DFT results

At the HSE06 level, a sheet of TiS2 (on the lattice of SnS2) shows a VBM depth below vacuum of 6.95 eV. At the PBE+D3(BJ) level, AlGa3B4N4P4 (P-6m2) (under biaxial strain of +2% in the (0001) plane) (remark: doubtful: the gap is so narrow that the bands may be inverted) shows an electron effective mass m* of 0.12 m_0. At the LDA level, Mo shows a C44 of 107.5 GPa, a ν (Hill average) of 0.309, a vL (polycrystal) of 6.628 km s⁻¹, an aggregate shear-wave velocity VS of 3.482 km s⁻¹ and a ΘD (elastic) of 468.9 K. In the lab, it shows a C44 of 109.2 GPa (single crystal, 273 K), a Poisson's ratio of 0.32 (bcc, 298 K), a longitudinal speed of sound of 6.29 km/s (293 K), a transverse speed of sound of 3350 m/s (298 K) and a Debye temperature of 375 K (calorimetric, fit at T near theta/2). According to PET-OMAD-S (machine-learned potential), HgZnSe2 (R3m) (remark: without LO-TO splitting) has a top zone-centre optical mode of 208 cm-1.